First-principles data

- methylated amorphous SiO2 with 2.8 Si-CH3/nm² and 1.4 OH/nm² (model of SiOCH), reaction OH* + MeSH → SMe* + H2O (MeSH = methanethiol), 1.45 nm² cell, gas at 10 Pa: transition-state theory on rev-vdW-DF2//r2SCAN+rVV10 (remark: this method missed its lab check on sticking probabilities; one patch of a glass that a learned potential made; the slab may have a lower form; with estimated vibrations) Arrhenius activation energy of the reaction from the adsorbed state (250 °C) 1.51 eV, log10 of the rate constant of the reaction from the adsorbed state in s⁻¹ (250 °C) -3.4, log10 of the reverse rate constant in s⁻¹ (250 °C) 4.9, log10 of the reaction probability per collision (250 °C) -14.8